We ran PBE+D3(BJ) on a sheet of ordered InSe0.5S0.5 [#11] (layer count 1) and found that its cleavage energy is 0.47 J/m^2.
When neutral In_Al in ordered Al0.75In0.25P [#215] (32-site supercell) is calculated with DFT-PBE, the calculated width of the largest electronic gap close to EF is 1.665 eV and the calculated electronic gap between occupied and empty levels is 1.665 eV.
We ran PBE+D3(BJ) on Cd2SSe [Cm] (remark: doubtful: it includes the strain energy of another functional's geometry) and found that its ΔEf is -0.62 eV/atom.
When ScAuGe [#216] is calculated with DFT-PBE, the ΔEf is -0.72 eV/atom.
When a neutral Se vacancy in a sheet of MoSe2 (36-atom cell) is calculated with DFT (LDA), the E_vac − E_CBM is 4.66 eV.
We ran DFT (LDA) on K4Ta2Sb2O11N [#38] (small pair separation) and found that its net magnetic moment of the simulation cell (spin only) is 2 μ_B and its largest on-site spin moment is 0.800 μ_B.
When the (1 1 0) surface of AuCuCd2Pb2 [#22] (4.8-Å-thick slab) is calculated with DFT-PBE, the vacuum work function is 4.14 eV.
We ran DFT-PBEsol on neutral Va_Si (next to 5 Ge and 5 W) in WGeSi [#8] (36-site supercell) and found that its near-Fermi-level density of states (DOS, window half-width ≈ 0.4 eV) is 0.310 states/eV per atom.
We ran rev-vdW-DF2 on a sheet of BiSb5Te9 [#8] (2-layer) and found that its VBM depth below vacuum is 5.01 eV.
When Ag5CuSn2 [Pm] is calculated with r2SCAN+D3(BJ), the near-Fermi-level density of states (DOS, window half-width ≈ 0.4 eV) is 0.256 states/eV per atom.
We ran LAK on beta-Sn3N4 [#176] and found that its calculated width of the largest electronic gap close to EF is 0.565 eV and its calculated electronic gap between occupied and empty levels is 0.565 eV. In the lab, Sn3N4 (γ, spinel, Fd-3m) shows a band gap of 1.55 eV.
We ran DFT-PBE on the (0 1 0) surface of H-LaBO3 (5.1-Å-thick slab) and found that its VBM depth below vacuum is 6.53 eV.
When neutral Sb_Ge in a sheet of GeSb2Se2Te2 (28-site supercell) is calculated with DFT-r2SCAN, the thickness t measured between outermost atomic centres is 10.88 Å, the average outward breathing displacement of the defect's nearest neighbours is 0.123 Å and the largest host-atom relaxation distance is 0.125 Å.
When a (11-20) film of CaAl2Si2 (approximately 8 Å thick, with Sr on the outermost Ca sites) is calculated with optB88-vdW, the calculated smallest direct gap is 0.594 eV.
When the (0 0 1) surface of wulfenite (PbMoO4) [#88] (6.2-Å-thick slab) is calculated with RPBE, the E_vac − E_CBM is 3.88 eV.
We ran DFT-PBEsol on IrPtSi2 [#11] and found that its near-Fermi-level density of states (DOS, window half-width ≈ 0.4 eV) is 0.164 states/eV per atom.